We ran r2SCAN on Pr₃Ta₃N₈ (P2₁/c, No. 14) and found that its density is 9.19 g/cc and its energy relative to competing phases is -38 meV atom⁻¹.

We ran r2SCAN on KZr₁₄S₁₂ (Cmmm, No. 65) and found that its density is 5.14 g/cc, its energy relative to competing phases is 62 meV atom⁻¹, its E_coh is 5.89 eV atom⁻¹ and its DOS(E_F) is 0.29 per eV per atom.

When YbHf₆O₁₀N₂ (P1, No. 1) is calculated with r2SCANh, the calculated minimum direct energy gap is 1.35 eV, the calculated band-gap energy (incl. SOC) is 0.98 eV, the density is 10.29 g/cc and the energy relative to competing phases is 45 meV atom⁻¹.

When ErPd₃Ge₂ (113̄) (C2/m, No. 12) is calculated with r2SCAN, the work function Φ is 4.43 eV.

We ran r2SCAN on NaMg₂Ta₃Re₂ (P4/mmm, No. 123) and found that its net magnetization is 0.00 μB per atom.

We ran r2SCAN on NbCu₂Hg₂ (I4/mmm, No. 139) and found that its net magnetization is 0.00 μB per atom.

When Al₁₆P₈I₁₃Br₁₁ (P1, No. 1) is calculated with PBE0, the volume per atom is 31.0 Å³ per atom.

We ran HSE06 on Hf3SnO8 (P2) and found that its calculated bandgap is 5.51 eV.